Task: estimate the r²SCAN+U result for SrCoF5 (space group C2/c).
Answer: mean Bader charge (Sr) 1.75 e, mean Bader charge (Co) 2.01 e and mean Bader charge (F) -0.75 e

Q: What does DFT (r2SCAN) give for orthorhombic NbMoSi (niobium molybdenum silicide) (space group Pnma, No. 62)?
A: The mean Bader charge (Nb) is 0.97 e, the mean Bader charge (Mo) is 0.01 e and the mean Bader charge (Si) is -0.98 e.

Q: What does DFT (r2SCAN) give for rhombohedral Tl₂ZnSnF₆ (thallium zinc tin fluoride) (space group R3̄, No. 148)?
A: The mean Bader charge (Tl) is 0.87 e, the mean Bader charge (Zn) is 1.51 e, the mean Bader charge (Sn) is 1.66 e and the mean Bader charge (F) is -0.82 e.

Q: What does r²SCAN+rVV10 give for monoclinic Ag₂HgSiTeS₃ (space group Cm, No. 8)?
A: The mean Bader charge (Ag) is 0.38 e, the mean Bader charge (Hg) is 0.47 e, the mean Bader charge (Si) is 2.29 e, the mean Bader charge (Te) is -0.33 e and the mean Bader charge (S) is -1.06 e.

Q: What does r²SCAN+rVV10 give for C6ON4 (space group P21/c)?
A: The mean Bader charge (C) is 0.92 e, the mean Bader charge (O) is -0.85 e and the mean Bader charge (N) is -1.17 e.

Q: What does r²SCAN+rVV10 give for CsAg2Br2F (space group P21/m)?
A: The mean Bader charge (Cs) is 0.83 e, the mean Bader charge (Ag) is 0.57 e, the mean Bader charge (Br) is -0.60 e and the mean Bader charge (F) is -0.78 e.

Q: What does r²SCAN+rVV10 give for triclinic KReH₂Cl₈ (space group P1̄, No. 2)?
A: The mean Bader charge (K) is 0.90 e, the mean Bader charge (Re) is 2.00 e, the mean Bader charge (H) is 0.37 e and the mean Bader charge (Cl) is -0.45 e.

Task: estimate the DFT (r2SCAN) result for orthorhombic Ti-Mo-Pt compound Ti₃Mo₂Pt (space group Cmmm, No. 65).
Answer: mean Bader charge (Ti) 1.25 e, mean Bader charge (Mo) -0.94 e and mean Bader charge (Pt) -1.86 e

Task: estimate the DFT (r2SCAN) result for orthorhombic RbRhUS₃ (rubidium rhodium uranium sulfide) (space group Cmcm, No. 63).
Answer: mean Bader charge (Rb) 0.83 e, mean Bader charge (Rh) 0.05 e, mean Bader charge (U) 1.99 e and mean Bader charge (S) -0.96 e

Task: estimate the DFT (r2SCAN) result for rhombohedral CaCo₁₂B₆ (calcium cobalt boride) (space group R3̄m, No. 166).
Answer: mean Bader charge (Ca) 1.44 e, mean Bader charge (Co) 0.07 e and mean Bader charge (B) -0.37 e

Task: estimate the DFT (r2SCAN) result for orthorhombic Nb-V-Rh compound Nb₂VRh₅ (space group Pbam, No. 55).
Answer: mean Bader charge (Nb) 1.37 e, mean Bader charge (V) 1.07 e and mean Bader charge (Rh) -0.76 e

Task: estimate the r²SCAN+U result for tetragonal CaMn₂F₆ (calcium manganese fluoride) (space group P4₂/mnm, No. 136).
Answer: mean Bader charge (Ca) 1.69 e, mean Bader charge (Mn) 1.66 e and mean Bader charge (F) -0.83 e

Task: estimate the DFT (r2SCAN) result for orthorhombic Y-Ni-Ru compound Y₆NiRu₅ (space group Immm, No. 71).
Answer: mean Bader charge (Y) 1.50 e, mean Bader charge (Ni) -1.16 e and mean Bader charge (Ru) -1.57 e

Task: estimate the DFT (r2SCAN) result for cubic BaNiSi (barium nickel silicide) (space group P2₁3, No. 198).
Answer: mean Bader charge (Ba) 1.17 e, mean Bader charge (Ni) -0.75 e and mean Bader charge (Si) -0.43 e

Q: What does DFT (r2SCAN) give for monoclinic BaPtO₃ (barium platinum oxide) (space group C2/m, No. 12)?
A: The mean Bader charge (Ba) is 1.64 e, the mean Bader charge (Pt) is 1.44 e and the mean Bader charge (O) is -1.03 e.

Task: estimate the r²SCAN+rVV10 result for tetragonal La₅SnTe₄ (lanthanum tin telluride) (space group I4/m, No. 87).
Answer: mean Bader charge (La) 1.51 e, mean Bader charge (Sn) -1.84 e and mean Bader charge (Te) -1.43 e

Q: What does r²SCAN+U give for rhombohedral RbHg₂UI₆ (rubidium mercury uranium iodide) (space group R3̄, No. 148)?
A: The mean Bader charge (Rb) is 0.85 e, the mean Bader charge (Hg) is 0.00 e, the mean Bader charge (U) is 2.01 e and the mean Bader charge (I) is -0.48 e.

Task: estimate the r²SCAN+rVV10 result for rhombohedral ordered Cs₀.₅Rb₀.₅GaBr₄ (space group R3̄, No. 148).
Answer: mean Bader charge (Cs) 0.87 e, mean Bader charge (Rb) 0.87 e, mean Bader charge (Ga) 1.41 e and mean Bader charge (Br) -0.57 e

Task: estimate the DFT (r2SCAN) result for Fe3GaN (space group R-3m).
Answer: mean Bader charge (Fe) 0.52 e, mean Bader charge (Ga) -0.08 e and mean Bader charge (N) -1.49 e

Q: What does DFT (r2SCAN) give for tetragonal Ca₂MgAgN (calcium magnesium silver nitride) (space group P4/mmm, No. 123)?
A: The mean Bader charge (Ca) is 1.36 e, the mean Bader charge (Mg) is 1.46 e, the mean Bader charge (Ag) is -1.91 e and the mean Bader charge (N) is -2.26 e.

Q: What does DFT (r2SCAN) give for cubic Mg₈Rh₄B (magnesium rhodium boride) (space group Fd3̄m, No. 227)?
A: The mean Bader charge (Mg) is 1.49 e, the mean Bader charge (Rh) is -2.99 e and the mean Bader charge (B) is 0.06 e.

Task: estimate the DFT (r2SCAN) result for hexagonal Ti₄SiAsN₂ (space group P6̄m2, No. 187).
Answer: mean Bader charge (Ti) 1.53 e, mean Bader charge (Si) -1.15 e, mean Bader charge (As) -1.21 e and mean Bader charge (N) -1.89 e

Q: What does r²SCAN+rVV10 give for Ba4Bi2O (space group P21/m)?
A: The mean Bader charge (Ba) is 1.28 e, the mean Bader charge (Bi) is -1.86 e and the mean Bader charge (O) is -1.43 e.

Task: estimate the r²SCAN+rVV10 result for 4Hc-TaSe₂.
Answer: mean Bader charge (Ta) 1.64 e and mean Bader charge (Se) -0.82 e

Q: What does DFT (r2SCAN) give for tetragonal Na₂TiWO₆ (sodium titanium tungsten oxide) (space group P4mm, No. 99)?
A: The mean Bader charge (Na) is 0.90 e, the mean Bader charge (Ti) is 2.34 e, the mean Bader charge (W) is 3.15 e and the mean Bader charge (O) is -1.22 e.

Task: estimate the r²SCAN+U+rVV10 result for tetragonal Tl₄CrI₆ (thallium chromium iodide) (space group P4/mnc, No. 128).
Answer: mean Bader charge (Tl) 0.60 e, mean Bader charge (Cr) 1.13 e and mean Bader charge (I) -0.59 e

Task: estimate the DFT (r2SCAN) result for monoclinic Ca-Mg-Zn compound Ca₂MgZn₂ (space group C2/c, No. 15).
Answer: mean Bader charge (Ca) 1.31 e, mean Bader charge (Mg) 0.81 e and mean Bader charge (Zn) -1.71 e

Q: What does r²SCAN+U give for Cu3ZnV4O14 (space group P1)?
A: The mean Bader charge (Cu) is 1.32 e, the mean Bader charge (Zn) is 1.44 e, the mean Bader charge (V) is 2.31 e and the mean Bader charge (O) is -1.05 e.

Task: estimate the DFT (r2SCAN) result for tetragonal Ca₂ZrRh₄As₃ (calcium zirconium rhodium arsenide) (space group P4̄m2, No. 115).
Answer: mean Bader charge (Ca) 1.40 e, mean Bader charge (Zr) 1.53 e, mean Bader charge (Rh) -0.70 e and mean Bader charge (As) -0.52 e

Q: What does DFT (r2SCAN) give for monoclinic Y₆InP₂S₃ (space group C2/m, No. 12)?
A: The mean Bader charge (Y) is 1.76 e, the mean Bader charge (In) is -1.80 e, the mean Bader charge (P) is -2.00 e and the mean Bader charge (S) is -1.59 e.

Q: What does DFT (r2SCAN) give for orthorhombic Sr-Ni-Zn compound Sr₃NiZn₂ (space group Pnma, No. 62)?
A: The mean Bader charge (Sr) is 1.20 e, the mean Bader charge (Ni) is -1.14 e and the mean Bader charge (Zn) is -1.23 e.

Task: estimate the DFT (r2SCAN) result for YbNi4As2 (space group P42/mnm).
Answer: mean Bader charge (Yb) 1.45 e, mean Bader charge (Ni) -0.03 e and mean Bader charge (As) -0.66 e